First-principles data

amorphous HfO2 with 6.7 F per nm², F atom (bonded to Si, and to Hf of the surface; one of 3 alike) of intact adsorbed SiF4, coverage 0.84 per nm² by HSE06 ΔSCF on r2SCAN+rVV10 geometries (remark: not checked against measurements; one small patch, and a learned potential made the glass; the surface is metastable, as it has a lower form; a bond of the surface opens) -> E_B(F 1s) − E_B(F 1s, F bonded to Si in SiF4 gas) -2.75 eV